Ge11Si5O32 [Cmmm] by HSE => calculated smallest direct gap 4.64 eV
(101)-oriented SnLa3C surface [Pnma, no. 62] by r²SCAN => surface energy 0.81 J/m2
V2Ti4In2N5 [P-3m1, no. 164] by r²SCAN => maximum local magnetic moment 0.76 Bohr magnetons, saturation magnetic polarisation J_s 0.00 T, magnitude of the spin polarisation P at the Fermi energy 0.00 %, magnetic energy difference ΔE = E_other − E_FM (lowest-energy other order) -26 meV per magnetic atom
PdAuBi3 [P21/m] by r²SCAN => net magnetization 0.00 μB/atom
W2FeGe6 [Immm] by r²SCAN => maximum local magnetic moment 2.20 Bohr magnetons, saturation magnetic polarisation J_s 0.00 T, magnitude of the spin polarisation P at the Fermi energy 0.00 %, magnetic energy difference ΔE = E_other − E_FM (lowest-energy other order) -17 meV per magnetic atom
Rb2C9 [P6/mmm] by r²SCAN => net magnetization 0.00 μB/atom
TcAl6Si16SeO48 [P1, no. 1] by r2SCAN+rVV10 (remark: the magnetic order is undecided) => maximum local magnetic moment 1.66 Bohr magnetons, saturation magnetic polarisation J_s 0.04 T, magnetic energy difference ΔE = E_other − E_FM (lowest-energy other order) 0.0 meV per magnetic atom
(21-31)-oriented CuMgLa surface [P-62m, no. 189] by r²SCAN => surface energy 0.98 J/m2
Nb3Ga4Na3N10 [P3m1, no. 156] by r²SCAN => average volume per atom 11.7 Å³ per atom
(010)-oriented W4GaMg2CuO16 surface [P2/c, no. 13], slab: large by the study of adsorption in HSE06+D4 (starting from r2SCAN's structures) => E_ads of CO (HSE06+D4) -1.06 eV
V17Ca3O20 [C2/m, no. 12] by r2SCAN+U => shear modulus 96 GPa, E 243 GPa
Ti2BN [P21/m] by r²SCAN => E_form -1.43 eV per atom
SrZr2CN2 [P-3m1], (01-11) surface by r²SCAN => surface energy 1.34 J/m2
(001)-oriented CuLi3Cs4Se2S2 surface [P-4m2, no. 115] by HSE06, as a correction to r2SCAN+rVV10 => IP (HSE06) 1.98 eV, electron affinity χ of the lowest-energy surface calculated with HSE06 -0.78 eV
Lu3Hf13AsTe31 [P3m1] by r²SCAN => B_0 21 GPa
Pb4O3Br2 [Ccce, no. 68] by HSE06+D3 => net magnetization 0.00 μB/atom